Crystal, Space group, Theory, Result
PmSnSbO6, P-31c, r2SCAN shifted to the HSE06 gap, refractive index at 589 nm (across c) 1.91; refractive index at 589 nm (along c) 1.87
Mg2PSe, R3m, r2SCAN shifted to the HSE06 gap, refractive index at 589 nm (across c) 2.77; refractive index at 589 nm (along c) 3.16
Sr2Cu(HSeO3)2(SeO3)2, P-1, r2SCAN shifted to the HSE06 gap, refractive index at 589 nm (at 47° from b) 1.69; refractive index at 589 nm (at 33° from c) 1.80; refractive index at 589 nm (at 10° from a) 1.84
chalcostibite CuSbS2, -, r2SCAN+rVV10 shifted to the HSE06 gap, refractive index at 589 nm (along a) 4.04; refractive index at 589 nm (along b) 3.95; refractive index at 589 nm (along c) 4.16
Cs3Er(AsO4)2, P-3m1, r2SCAN shifted to the HSE06 gap, refractive index at 589 nm (across c) 1.73; refractive index at 589 nm (along c) 1.72
ZnRu2O6, P42/mnm, r2SCAN shifted to the HSE06 gap, refractive index at 589 nm (across c) 3.84; refractive index at 589 nm (along c) 5.74
Cs2Cd2Te2Se, C2/m, r2SCAN+rVV10 shifted to the HSE06 gap, refractive index at 589 nm (at 18° from c) 2.49; refractive index at 589 nm (at 14° from a) 2.60; refractive index at 589 nm (along b) 2.69
K2H2Po, C2/c, r2SCAN shifted to the HSE06 gap + SOC, refractive index at 589 nm (at 31° from a) 2.13; refractive index at 589 nm (along b) 2.19; refractive index at 589 nm (at 52° from c) 2.20
K3Sc2US6, C2/m, r2SCAN shifted to the HSE06 gap, refractive index at 589 nm (at 25° from b) 1.78; refractive index at 589 nm (at 26° from a) 2.01; refractive index at 589 nm (nearly perpendicular to the ab plane) 2.19
NaAcS2, I41/amd, r2SCAN+rVV10 shifted to the HSE06 gap, refractive index at 589 nm (across c) 2.25; refractive index at 589 nm (along c) 2.24
SrBi2Se4, Cmcm, r2SCAN+rVV10 shifted to the HSE06 gap, refractive index at 589 nm (along a) 5.26; refractive index at 589 nm (along b) 4.50; refractive index at 589 nm (along c) 4.23
NaNiIrO4, Imma, r2SCAN+U shifted to the HSE06 gap, refractive index at 589 nm (along a) 1.98; refractive index at 589 nm (along b) 2.79; refractive index at 589 nm (along c) 2.20